Computed values

MS0 predicts that InCu2Mg3 (P4/mmm) (+0.75% biaxial strain in the (001) plane) has a DOS within ~0.2 eV of EF of 0.290 states/eV per atom.
AM05 gives CuLaBaO4 (I4mm) (+1% biaxial strain in the (001) plane) a DOS within ~0.2 eV of EF of 0.255 states/eV per atom.
HSE06 gives Hf2S2SeTe (P3m1) a DOS within ~0.2 eV of EF of 0.153 states/eV per atom.
LDA predicts that ZnCo4Mn3 (R-3m) has a DOS within ~0.2 eV of EF of 1.043 states/eV per atom, a near-EF spin polarization of 53.98 % and a maximum local spin moment of 2.672 μ_B.
PBEsol predicts that antiperovskite AlGd3C (-2.4% biaxial strain in the (001) plane) has a DOS within ~0.2 eV of EF of 0.525 states/eV per atom, a near-EF spin polarization of -16.70 %, a maximum local spin moment of 6.939 μ_B, a strain energy of 15.00 meV atom⁻¹ and an average of the two in-plane principal stresses (tension taken as positive) of -4.501 GPa.
r2SCAN+SOC gives V2GeN (P63/mmc) (on the lattice of Ti2GeN) a DOS within ~0.2 eV of EF of 0.976 states/eV per atom.
mBEEF predicts that Rh3Mg3Ge (R-3m) has a DOS within ~0.2 eV of EF of 0.164 states/eV per atom.
PBEsol predicts that Al2Ag2Mg (C2/m) has a DOS within ~0.2 eV of EF of 0.265 states/eV per atom, a G_Hill of 24.81 GPa, a Young's modulus (Voigt–Reuss–Hill average) of 67.67 GPa, a Poisson's ratio from the Hill-averaged bulk and shear moduli of 0.364, a speed of sound (longitudinal, polycrystalline) of 4.522 km s⁻¹ and a polycrystalline transverse sound velocity of 2.093 km s⁻¹.
HSE06 gives CuRuZr4 (Cmmm) (-1% biaxial strain in the (100) plane) a DOS within ~0.2 eV of EF of 0.497 states/eV per atom, a strain energy of 2.618 meV atom⁻¹ and an average of the two in-plane principal stresses (tension taken as positive) of -2.164 GPa.
vdW-DF3-opt1 predicts that Al4CuPtRh2 (C222) has a DOS within ~0.2 eV of EF of 0.300 states/eV per atom.
r2SCAN gives NiSr2Si3 (Pmm2) a DOS within ~0.2 eV of EF of 0.366 states/eV per atom, a ħω_p (directional average) of 3.376 eV and a ρ × λ (directional average) of 23.72 10⁻¹⁶ Ω m².
HSE06 predicts that AuV2Ti2 (I4/mmm) has a DOS within ~0.2 eV of EF of 0.682 states/eV per atom.